Cd1 Cu2 Ge1 S3 Te1 [Cm, No. 8], palladium atom occupying a copper lattice site (Pd_Cu), site fraction 1/8 by r²SCAN => calculated widest gap near the Fermi level 0.307 eV, calculated gap between filled and empty levels 0.000 eV
Sr-Rh-Ni-Ga compound SrRhNiGa2 [I-4m2, No. 119], copper atom occupying a rhodium lattice site (Cu_Rh), site fraction 1/5 by HSE06 => density of states within about 0.4 eV of the Fermi level 0.356 states/eV per atom